Li2TaNbO6 [P4/m] by MACE-MPA-0 (machine-learned potential) => modulus of rigidity (Hill average) 92.71 GPa, Hill-averaged Young's modulus 227.9 GPa, single-crystal elastic constant C11 223.2 GPa, single-crystal elastic constant C12 96.18 GPa, single-crystal elastic constant C13 57.44 GPa, single-crystal elastic constant C33 423.1 GPa
CsCl-type LiPd [Pm-3m] by SevenNet-l3i5 (machine-learned potential) => modulus of rigidity (Hill average) 19.69 GPa, Hill-averaged Young's modulus 53.31 GPa, total energy with respect to the P-6m2 structure 3.00 meV atom⁻¹, ν_VRH 0.354, polycrystalline P-wave velocity 3.539 km s⁻¹, polycrystalline transverse sound velocity 1.682 km s⁻¹
Ge9Si [R3m] by DFT (LDA) => modulus of rigidity (Hill average) 57.18 GPa, Hill-averaged Young's modulus 137.0 GPa, single-crystal elastic constant C11 159.3 GPa, single-crystal elastic constant C12 38.28 GPa, single-crystal elastic constant C13 29.41 GPa
MnCdC2O6 [R-3], at the lattice parameters of MnFeC2O6 by DFT-PBEsol => modulus of rigidity (Hill average) 45.63 GPa, Hill-averaged Young's modulus 125.5 GPa, single-crystal elastic constant C11 288.8 GPa, single-crystal elastic constant C12 160.7 GPa, single-crystal elastic constant C13 138.5 GPa, single-crystal elastic constant C33 159.6 GPa